DFT results

| crystal | symmetry | system | functional | remark | relaxation volume (charge state +2, electron reservoir at the VBM) [Å^3] | charge-state +2 relaxation volume, Fermi level pinned to the conduction band edge [Å^3] |
|---|---|---|---|---|---|---|
| monoclinic InGaZnO4 (IGZO) | P2/m, no. 10 | N-N pair (N_O–N_O), cation-ordered structure, lowest-energy configuration for each charge state | DD-r²SCAN | the spin is unsure; not checked against measurements | 12.2 | 19.6 |